Simulation summary

crystal	space group	system	method	result
CdZn2WAs4	I-42m	on the lattice of MgZn2WAs4	r²SCAN	average nearest-neighbor distance 2.440 Å; avg. NN distance at the Cd site (4 neighbors) 2.663 Å
sodium lithium calcium phosphide Na2Li2CaP2	R-3m, #166	-2.4% uniaxial strain along [1-100], other dimensions held	r²SCAN	average nearest-neighbor distance 2.674 Å; shortest P nearest-neighbour distance 2.473 Å; longest P–X distance (X = first-shell neighbor) 2.520 Å
intermetallic V3Cr2W7	Immm, #71	+3.6% biaxial strain in the (100) plane, other dimensions held	r²SCAN	average nearest-neighbor distance 2.683 Å; shortest Cr nearest-neighbour distance 2.679 Å; longest Cr–X distance (X = first-shell neighbor) 2.736 Å
InSH	P-6m2	on the lattice of ScSH	r²SCAN	average nearest-neighbor distance 2.240 Å; avg. NN distance at the In site (3 neighbors) 2.020 Å
sodium beryllium arsenide NaBeAs	P63/mmc, #194	on the lattice of NaBeSb	r²SCAN	average nearest-neighbor distance 2.713 Å; avg. NN distance at the As site (3 neighbors) 2.401 Å
intermetallic Sc3HfZr2Ni6	C2/m, #12	+2% biaxial strain in the (001) plane, other dimensions held	r²SCAN	average nearest-neighbor distance 2.680 Å; shortest Hf nearest-neighbour distance 2.691 Å; longest Hf–X distance (X = first-shell neighbor) 2.808 Å
Ir3InAl2	P4/mmm	on the lattice of Ni3InAl2	r²SCAN	average nearest-neighbor distance 2.520 Å; mean first-shell distance ⟨R⟩ for the Ir site 2.693 Å
niobium zinc iodide NbZnI4	C2/m, #12	on the lattice of NbCdI4	r2SCAN+D3(BJ)	average nearest-neighbor distance 2.848 Å; avg. NN distance at the Zn site (6 neighbors) 2.958 Å
Ba2SSe	R-3m, #166	-2.4% uniaxial strain along [0001], other dimensions held	HSE	average nearest-neighbor distance 3.215 Å; shortest Ba nearest-neighbour distance 3.197 Å; longest Ba–X distance (X = first-shell neighbor) 3.267 Å
silver indium tin antimonide Ag2InSnSb2	R3m, #160	-2.25% uniaxial strain along [0001], other dimensions held	r²SCAN	average nearest-neighbor distance 2.814 Å; shortest Ag nearest-neighbour distance 2.799 Å; longest Ag–X distance (X = first-shell neighbor) 2.984 Å
rubidium gold bromide Rb4AuBr3	Cmmm, #65	on the lattice of Cs4AuBr3	HSE	average nearest-neighbor distance 3.668 Å; avg. NN distance at the Rb site (6 neighbors) 3.689 Å
strontium cadmium oxide SrCd3O4	Pm-3m, #221	on the lattice of Cd3HgO4	r²SCAN	average nearest-neighbor distance 2.374 Å; avg. NN distance at the Sr site (6 neighbors) 2.374 Å